DFT results

According to ωB97X-D3(BJ), the entrance-channel complex of the gas-phase Rh(CH<sub>2</sub>CHCH<sub>2</sub>)(CO)<sub>2</sub> + In(CH<sub>3</sub>)<sub>3</sub> → Rh(CH<sub>3</sub>)(CO)<sub>2</sub> + In(CH<sub>2</sub>CHCH<sub>2</sub>)(CH<sub>3</sub>)<sub>2</sub> exchange reaction (singlet) has an indium–carbon distance for the bond that the reaction forms of 3.47 Å and a Mayer bond order (MBO) of the In–C bond created during the reaction of 0.00.